Q: What does LAK on r2SCAN geometries give for an O atom (bonded to 2 In and 2 Ga; to 1 In and 2 Ga without the defect; 2.59 Å from the defect) at an O vacancy holding one H (charge -1; as H on metal; the missing O was bonded to 2 In and 1 Ga; nearest metals Ga at 1.5 Å, In at 2.0 Å, In at 2.6 Å, In at 3.2 Å and Ga at 3.2 Å) in amorphous In-Ga-O with In:Ga = 2:1 (remark: such values missed their lab check; a learned potential made the glass; it may ionize in a larger cell; metals trap two of the electrons, and in HSE06 such forms are almost never as stable as charge +1)?
A: The ¹⁷O C_Q is -2.19 MHz.

Task: estimate the LAK on r2SCAN geometries result for a Ga atom (bonded to 4 O; 3.67 Å from the defect) at an O vacancy (charge +2; the missing O was bonded to 3 Ga; nearest metals Ga at 2.1 Å, Ga at 2.1 Å, Ga at 2.2 Å, Ga at 3.1 Å and Ga at 3.1 Å) in amorphous Ga2O3 (remark: such values missed their lab check; a learned potential made the glass).
Answer: ⁷¹Ga quadrupolar coupling constant C_Q -25.0 MHz

Q: What does transition-state theory on PBEsol with r2SCAN+rVV10's prefactor give for a lone Cl ad-atom on Rh(100) (remark: the same calculation in r2SCAN+rVV10 missed its lab check on barriers)?
A: The hopping rate per path in the easiest direction at 25 °C is 5.1e+07 s⁻¹, the hopping rate per path in the easiest direction at 100 °C is 4.3e+08 s⁻¹, the hopping rate per path in the easiest direction at 250 °C is 4.8e+09 s⁻¹ and the hopping rate per path in the easiest direction at 400 °C is 1.8e+10 s⁻¹.

Q: What does HSE give for a tungsten–carbon defect pair (W_Hf–C_O) in monoclinic HfO2 [P21/c] (charge -2, spin 1, on the O site with 4 Hf at a mean 2.20 Å, about C1 symmetry, nucleus: Hf with 6 O at 2.06 to 2.28 Å and 1 C at 2.17 Å, 3.24 Å from the atom with the most spin) (remark: hardly checked against measurements for such a metal; the isotropic part lacks core polarization)?
A: The smallest-magnitude principal value of the ¹⁷⁷Hf hyperfine tensor is 16.3 MHz, the ¹⁷⁷Hf A-tensor eigenvalue of intermediate magnitude is 16.7 MHz and the largest-magnitude principal value of the ¹⁷⁷Hf hyperfine tensor is 18.7 MHz.

Q: What does r²SCAN give for N_O near the SiO2/Al0.25Ga0.75N polar-face interfaces (2.2 Å into the amorphous SiO2 from interface 1, the metal face, (0001), of Al0.25Ga0.75N against SiO2, at a site bonded to 2 Si) (remark: one site in one model; one charge is only metastable; includes a wider rearrangement of the stack; the same calculation in HSE06 missed its lab check)?
A: The E(-1/-2) − EV, with EV of Al0.25Ga0.75N is 4.32 eV.

Task: estimate the HISS + one-dimensional multiphonon theory with HSE06 coupling result for P on Si's site next to a vacancy of N in beta-Si3N4 [P63/m] (on the N site with 3 Si neighbours at a mean 1.74 Å, net spin 1 μB at charge -1 and 0 μB at charge -2) (remark: one charge is never the lowest (negative U); the carrier changes its orbital on the way; such values missed their lab check badly, and real capture can be far faster).
Answer: direct MPE electron capture cross section at 300 K (initial charge -1) 7.8e-17 cm²

Task: estimate the PBEsol on HSE06 geometries result for a vacancy–carbon defect pair (Va_Si–C_Si) in zinc-blende SiC (3C polytype, charge -1, spin 3/2, about Cs symmetry, nucleus: C with 4 C at 1.57 to 1.67 Å, part of the defect, 1.57 Å from the atom with the most spin).
Answer: ¹³C Fermi contact term a -6.40 MHz, b(¹³C) (where A∥ = a + 2b) 0.42 MHz and local spin population from Voronoi analysis 0.000 electrons

Task: estimate the PBEsol + harmonic transition-state theory on rescaled r2SCAN geometries and vibrations result for Ar migration by the interstitial mechanism in TiAl3 [I4/mmm] (at rest Ar takes a site of Al and pushes that atom out, in the slowest direction, along [001]) (remark: not checked against measurements; the lowest interstitial has a host atom off its site, which may take a high barrier to reach; in the undisturbed crystal it would dissolve less, bind to vacancies much more strongly and perhaps move faster; one saddle of the network is mostly a move of host atoms, with an assumed prefactor; most of the impurity would be trapped at vacancies, so a measured diffusivity would be lower; reaching this path from the most stable site may cost more).
Answer: base-10 logarithm of the diffusivity D (m²/s) at 100 °C -25.5, base-10 logarithm of the diffusivity D (m²/s) at 400 °C -17.2, base-10 logarithm of the diffusivity D (m²/s) at 800 °C -13.4, activation energy for diffusion from the Arrhenius slope at 400 °C 1.37 eV and common logarithm of the diffusion frequency factor D₀ in m²/s at 400 °C -7.0

Task: estimate the DD-PBE0 on HSE06 geometries result for a vacancy–nitrogen defect pair (Va_In–N_O) in bixbyite In2O3 (charge 0, spin 1, on the In site with 6 O at a mean 2.19 Å, about C1 symmetry) (remark: such values missed their lab check; not corrected for spin contamination).
Answer: DSS 32886 MHz and absolute value of the rhombic ZFS parameter E (spin-spin part) 355 MHz

Task: estimate the HSE result for a Si vacancy with added 2 H near the interface of HfO2 on Si(001) (3.1 Å into the Si from interface 1, the upper (001) face of Si against HfO2) (remark: one site in one model).
Answer: net spin moment of the cell at charge -2 0.00 Bohr magnetons

Q: What does r2SCAN+rVV10 with HSE06 band edges give for tungsten incorporated on the magnesium sublattice (W_Mg) in cubic ordered Mg0.75Cd0.25Te [P-43m] (an ordered alloy, in the growth that favours it most, with chemical potentials relative to the elements of 0 eV for W and -1.89 eV for Mg) (remark: not checked against measurements)?
A: The formation energy in the +2 charge state with the Fermi level at the valence band maximum is 1.19 eV, the formation energy in the +1 charge state with the Fermi level at the valence band maximum is 2.25 eV, the formation energy in the 0 charge state with the Fermi level at the valence band maximum is 4.37 eV, the formation energy in the -1 charge state with the Fermi level at the valence band maximum is 6.43 eV and the defect formation energy at mid-gap is 3.63 eV.

Q: What does HSE06 on r2SCAN geometries give for an In atom (bonded to 6 O; 2.54 Å from the defect) at interstitial H (charge -1; as a hydroxyl; nearest metals Zn at 2.4 Å, In at 2.5 Å, Zn at 2.8 Å, Zn at 2.8 Å and Zn at 2.9 Å) in amorphous In-Zn oxide (In:Zn = 2:1) (remark: such values missed their lab check, which had only other elements; a learned potential made the glass; it may ionize in a larger cell; metals trap two of the electrons, and in HSE06 such forms are almost never as stable as charge +1; includes a lasting rearrangement of the glass)?
A: The C_Q(¹¹⁵In) is 130 MHz.

Task: estimate the r²SCAN result for a Ga atom (bonded to 4 O; 3.72 Å from the defect) at an O vacancy holding one H (charge +1; as H on metal; the missing O was bonded to 3 In and 1 Ga; nearest metals Ga at 1.8 Å, In at 2.2 Å, In at 2.3 Å, In at 2.8 Å and Ga at 3.4 Å) in amorphous In-Ga-O with In:Ga = 3:1 (remark: not checked against measurements; a learned potential made the glass; without the cell's charged background, about 0.2 eV higher per unit of positive charge; with the core hole its sign may differ).
Answer: Ga 1s XPS binding energy shift (initial-state approximation) referenced to the mean of all Ga sites in the defect-free film 0.29 eV and Ga 1s binding energy shift without final-state effects, relative to the same atom in the absence of the defect 0.09 eV

Q: What does HSE06 on r2SCAN geometries give for an O atom (bonded to 1 Ga and 3 Zn; 2.97 Å from the defect) at an O vacancy (charge 0; the missing O was bonded to 1 Ga and 2 Zn; nearest metals Ga at 1.5 Å, Zn at 1.5 Å, Zn at 1.8 Å, Ga at 3.1 Å and Zn at 3.2 Å) in amorphous Ga-Zn-O with Ga:Zn = 1:5 (remark: such values missed their lab check; a learned potential made the glass)?
A: The ¹⁷O C_Q is 3.05 MHz.

Task: estimate the HSE06 on r2SCAN geometries result for Be_Al substitutional defect at a 30° Shockley partial with As core in cubic AlAs [F-43m] (Burgers vector 1/6⟨112⟩, line along ⟨110⟩, glide plane (111), core structure: glide set, with its core atoms paired along the line, one defect per 16.1 Å of line) (remark: not checked against measurements).
Answer: stable q (core site, EF − EV = Eg/2) -1 e and stable q (bulk site, EF − EV = Eg/2) -1 e

Q: What does r²SCAN give for a free-standing 0.56 nm diameter [110] nanowire of PtAl2 [Fm-3m] (6 atoms per repeat, as Al4Pt2)?
A: The bond deficit of the ideal cut normalised to the bulk bond count (r_cut = 3.07 Å) is 46 % and the fraction of atoms with CN < CN_bulk in the ideal bulk-truncated structure is 100 %.